Simulation summary

Calculations on a (10-10)-cut slab of CaLa2Te3 (roughly 12 Å in thickness, a {211} face of the cubic parent, outermost lanthanum substituted with lutetium) with GGA-PBEsol yield a work function of 3.79 eV.
With r2SCAN meta-GGA, we obtain for Pd substituting for Ge in Zr2TiGeO8 (P2) (1 in 4) a theoretical widest gap near the Fermi level of 2.155 eV and a theoretical gap between filled and empty levels of 2.155 eV.
Calculations on CaPb4S5(100) (Immm, no. 71) (8.3 Å thin film) with DFT-LDA yield a theoretical smallest direct gap of 1.601 eV.
Calculations on Ag8Sn(001) (I4/mmm, no. 139) (4.1 Å thin film) with r2SCAN meta-GGA (remark: doubtful) yield a density of states within about 0.2 eV of the Fermi level of 0.334 states/eV per atom.
Calculations on a neutral Zr-on-Pd antisite defect (site 3 of 4) in MgZr2Pd9 (P4/mmm, no. 123) (24-atom cell, chemical potentials of the pure elements) with HSE06 hybrid DFT (remark: doubtful: it includes the strain energy of another functional's geometry) yield a formation energy of 2.32 eV.
With r2SCAN meta-GGA, we obtain for a neutral Fe vacancy (site 1 of 3) in Fe5Pt6Ni (Cmmm, no. 65) (36-atom cell, chemical potentials of the pure elements) a formation energy of 1.77 eV.
With HSE06 hybrid DFT, we obtain for an O dopant on a P site (site 3 of 4) in Ga4Al3P7 (I-4m2, no. 119) (O doping level: 7.14%) a theoretical gap between filled and empty levels of 0.000 eV.
Calculations on MoGeSi(110) (P4/mmm, no. 123) (4.6 Å thin film) with r2SCAN meta-GGA yield a mean distance to the nearest neighbour of 2.551 Å, a distance between the film's outermost nuclei of 2.825 Å and a shortest distance between two atoms of 2.487 Å.
Calculations on Hg2Zn8S2Te3Se5 (C2, no. 5) with DFT-LDA yield a volume of 23.5 Å³ per atom.
Calculations on Sc5Ag4Zn(101) (P4/mmm, no. 123) (6.6 Å thin film) with r²SCAN+D3(BJ)-ATM yield a work function of 3.38 eV.
With GGA-PBEsol, we obtain for a neutral Cu-on-Ga antisite defect in CuInGa4O8 (F-43m, no. 216) (28 atoms/cell) a density of states within about 0.4 eV of the Fermi level of 0.330 states/eV per atom, a spin polarisation near the Fermi level of -45.97 %, a net spin moment of the cell of 2.014 μB and a largest spin moment on one atom of 0.645 μB.
Calculations on the (110) surface of PtAu4Ag (Cmc21) (8.4 Å film) with PET-OMAD-S (machine-learned potential) yield a surface energy of 1.26 J/m².